Simulation summary

At the LAK level, AgTaO3 in C2/m shows a photon energy at which the absorption coefficient reaches 10 μm⁻¹ of 3.737 eV, a reflectance R at λ = 589 nm of 15.29 %, a n at 589 nm of 2.284, an extinction coefficient k at 589 nm of 0.000, a n at 193 nm of 2.311 and an extinction coefficient k at 193 nm of 1.133. At the LAK level, anatase titania in #141 (uniaxial strain ∥ [100]: -1%) shows a photon energy at which the absorption coefficient reaches 10 μm⁻¹ of 3.347 eV, a reflectance R at λ = 589 nm of 19.64 %, a n at 589 nm of 2.592, an extinction coefficient k at 589 nm of 0.000, a n at 193 nm of 1.952 and an extinction coefficient k at 193 nm of 1.025. Measurements on unstrained TiO2 (anatase, I41/amd) find a refractive index of 2.55 (in air).